We ran PBEsol (partly with r2SCAN force constants) + T-matrix on V_O in indium gallium zinc oxide (space group R3m) (ordered configuration, O site with Ga_1In_3 coordination, +2 charge state) (remark: not checked against measurements; the defect's scattering is probably a little low; a charged defect's resonance can depend on the cell's size; the real, disordered material conducts heat much less well; a lower structure may have been missed; this charge state may not be the stable one) and found that its lowest resonant phonon-scattering frequency (sharp or broad, from the scattering phase shifts) is 2.3 THz. When pyridine adsorbed on diamond(111), with one H on each top C atom (molecular adsorbate, areal density 1.14 nm⁻²) is calculated with HSE06-D3//r2SCAN+rVV10 (remark: not checked against measurements), the adsorption energy (negative if bound) is -0.43 eV. We ran ωB97M-V//r2SCAN+rVV10 on the reaction Ga(C2H5)3(g) + H* → Ga(C2H5)2* + C2H6(g) (exchange with a surface group; the molecule's C atom bonds to the surface group's H atom, and the rest of the molecule stays on the surface) at a surface Al atom on H-terminated AlN(0001) (H-covered to 0.75 monolayer, 1.00 nm² periodic surface cell) (remark: not checked against measurements; a higher saddle may lie on the way; a lower path may exist; the saddle covers only a later part of the step) and found that its activation barrier (from an intermediate) is 2.47 eV and its transition-state energy (relative to the separated reactants) is -0.58 eV. When (0001) cleavage through a layer of interstitial H in silicon carbide (space group P63mc) (4H, 6.1 H/nm² = 1 H per 2 primitive in-plane cells, charge-neutral supercell, cut across a 1.89 Å gap between atomic planes, Si termination on one face and C on the other) is calculated with r²SCAN, the rigid separation energy (at a rigid opening of 0.25 Å) is 0.332 J/m², the rigid separation energy (at a rigid opening of 0.45 Å) is 0.828 J/m², the rigid separation energy (at a rigid opening of 0.5 Å) is 0.961 J/m², the rigid separation energy (at a rigid opening of 0.65 Å) is 1.354 J/m², the rigid separation energy (at a rigid opening of 0.9 Å) is 1.946 J/m² and the rigid separation energy (at a rigid opening of 1.4 Å) is 2.767 J/m². When SiH2(NEt2)2 adsorbed on bare Cu2O(111) (molecular adsorbate, areal density 0.81 nm⁻²) is calculated with r2SCAN+rVV10 (remark: at best metastable, as a reacted form is lower in r2SCAN+rVV10), the shortest bond from adsorbate C to surface Cu is 2.36 Å, the shortest bond from adsorbate N to surface Cu is 1.95 Å, the shortest bond from adsorbate H to surface Cu is 1.88 Å, the shortest bond from adsorbate Si to surface O is 1.77 Å, the largest change in Si-N bond length on adsorption is 0.227 Å and the largest change in Si-H bond length on adsorption is 0.046 Å. We ran r2SCAN molecular dynamics on one impact of a neutral 50 eV Ar atom on bare MgO(100) (incident along the normal, on a line that passes 0.62 Å from O at the top and 1.48 Å from Mg at the top, slab at 0 K, depths below the host's highest atom, negative above it) (remark: one trajectory, not a mean) and found that its kinetic energy of the slab (at 306.1 fs) is 9.25 eV and its kinetic energy of the slab (at 348.1 fs) is 8.64 eV. We ran PBEsol on the band of the symmetric Si-C stretch of CH3 bonded to Si (one mode per cell) at the reacting site before the step O-SiMe3* + TiCl4 → O-TiCl3* + SiMe3Cl (earlier: SiMe3(NMe2) binds at O-H and loses NMe2 as HNMe2) on hydroxyl-terminated α-Al2O3(0001) (15.3 μ-OH/nm²) (computational cell 1.4 nm² in area) (remark: not checked against measurements) and found that its infrared intensity (per cell, field normal to the surface) is 5.7 km/mol. When an O atom (bonded to 1 Ga and 2 Zn at 1.82 to 1.97 Å) in amorphous Ga-Zn-O with Ga:Zn = 1:5 (no defects, quench #7) is calculated with HSE06 on r2SCAN geometries (remark: such values missed their lab check; a learned potential made the glass), the quadrupole coupling C_Q of ¹⁷O is 3.94 MHz. We ran TASK on an In dangling bond (backed by two P and one O) with Si in place of the In near the interface of Al2O3 on In-terminated InP(001) (in the InP layer, 0.3 Å from its lower cation-terminated (001) boundary with Al2O3 (interface 2)) (remark: one site in one model; the defect moves or rebonds away from this site; the same calculation in HSE06 missed its lab check) and found that its transition level above valence band of InP (+2/+1) is 1.05 eV. We ran HSE06 on Mo on In's site next to N on O's site in bixbyite In2O3 (space group Ia-3) (charge +1, spin 1/2, on the In site with 6 O at a mean 2.19 Å, about C1 symmetry, nucleus: In with 6 O at 2.12 to 2.27 Å, 3.4 Å from the atom with the most spin) (remark: the isotropic part lacks core polarization) and found that its isotropic ¹¹⁵In hyperfine coupling a is 196 MHz and its axial ¹¹⁵In hyperfine coupling b (A∥ = a + 2b) is 4.27 MHz. We ran r2SCAN with half a core hole on an O atom (of a hydroxyl; neighbours Zn at 2.00 Å (which has 4 O), In at 2.26 Å (5 O), In at 2.40 Å (5 O); H at 0.983 Å; 0.98 Å from the defect) at interstitial H (charge +1; as a hydroxyl; nearest metals Zn at 2.6 Å, In at 2.7 Å, In at 3.0 Å, In at 3.0 Å and In at 3.0 Å) in amorphous InGaZnO_x (In/Ga/Zn molar ratio 2/1/1) (broadened by 1 eV, energy scale aligned to the experimental peak of ZnO) (remark: not checked against measurements; a learned potential made the glass; includes a lasting rearrangement of the glass) and found that its peak cross-section of the O K-edge absorption (1st of 2 peaks) is 1.23 Mb and its peak cross-section of the O K-edge absorption (2nd of 2 peaks) is 0.54 Mb. When the reaction Ni(iPr-dad)2* → Ni(iPr-dad)* + iPr-dad* on Al/Ni-terminated NiAl(110) precovered with 12.2 Al per nm² (1.64 nm² cell, iPr-dad: 1,4-diisopropyl-1,4-diazabutadiene) is calculated with optB88-vdW//rev-vdW-DF2 (remark: the same calculation in rev-vdW-DF2 missed its lab check on clean surfaces' barriers; the barrier may be too high, as the path starts above the reactants' lowest state; no saddle was found on the path), the energy of the proposed path's top above the adsorbed reactant is 1.62 eV and the energy of the proposed path's top relative to the gas-phase reactant is 0.24 eV. When a Ga atom (neighbours O at 1.79, 1.83, 1.86 and 1.94 Å; nearest metal Ga at 2.89 Å; 1.94 Å from the defect) at an O vacancy (charge +2; the missing O was bonded to 3 Ga; nearest metals Ga at 1.9 Å, Ga at 2.1 Å, Ga at 2.4 Å, Ga at 3.5 Å and Ga at 3.5 Å) in non-crystalline Ga2O3 is calculated with r²SCAN (remark: such values missed their lab check; a learned potential made the glass), the quadrupole coupling C_Q of ⁷¹Ga is 24.6 MHz and the field-gradient asymmetry η is 0.52. When tellurium incorporated on the selenium sublattice (Te(Se)) in B1 lead selenide (under the most favourable growth conditions for the dopant, Δμ_Te = -0.97 eV and Δμ_Se = -1.33 eV relative to the elemental phases) is calculated with r2SCAN+rVV10 with HSE06 band edges (remark: not checked against measurements), the formation energy with Fermi level at valence band top (charge 0) is 0.14 eV and the formation energy with Fermi level in mid gap is 0.14 eV. We ran rev-vdW-DF2//r2SCAN+rVV10 on the reaction F(g) → F(surface) on Ir(100) surface carrying 3.4 adsorbed fluorine atoms per nm², with no termination before adsorption (periodic surface cell, 1.18 nm² in area) (remark: r2SCAN+rVV10 missed its lab check) and found that its mean reaction energy (from zero up to this coverage) is -3.93 eV. When RuCl2(CO)3(ads) → RuCl2(CO)2(ads) + CO(ads) on RuAl(100) (Al termination, Al precoverage 14.9 nm⁻²) (slab area 1.07 × 10⁻¹⁴ cm² per cell) is calculated with r2SCAN+rVV10//rev-vdW-DF2 (remark: the same calculation in rev-vdW-DF2 missed its lab check on clean surfaces' barriers; the layer is metastable; only an estimate, as no saddle converged; further bonds break past the saddle), the energy of the transition state relative to the gas-phase reactant is -4.01 eV and the energy of the transition state less that on the clean surface, both relative to the gas is -0.10 eV.